DFT results

A Zn atom (bonded to 4 O; 3.88 Å from the defect) at an O vacancy (charge +2; the missing O was bonded to 1 In, 1 Ga and 1 Zn; nearest metals Zn at 2.3 Å, In at 2.6 Å, Ga at 2.7 Å, Zn at 3.2 Å and In at 3.4 Å) in amorphous InGaZnO₄ (a-InGaZnO₄) was studied in HSE06 on r2SCAN geometries (remark: such values missed their lab check; a learned potential made the glass; the sign means little, as η is near 1), where its QCC C_Q for Zn-67 equals -22.6 MHz.